Computed values

Calculations on Fe at the vanadium position (Fe_V) (next to 4 Mo, 4 Pd and 6 V) in V₃Mo₂Pd (P4/mmm, #123) (1/12 substitution) with HSE06 (remark: doubtful) yield a DOS spin polarization near EF of 18.86 % and a total magnetization of the cell of 9.894 Bohr magnetons. Calculations on the In₅As₂Sb₃ (112̄0) surface (R3̄m, #166) (4.1 Å thick film) with PBEsol yield a specific surface energy of 0.40 J/m^2. With HSE06, we obtain for MgZn₂Te₃ (I4̄m2, #119) a calculated energy gap of 2.38 eV. Calculations on the YScPd₂ (110) surface (P4/mmm, #123) (9.5 Å thick film) with r2SCAN (remark: doubtful) yield a density of states N(E) averaged over approximately EF ± 0.2 eV of 0.632 states/eV per atom.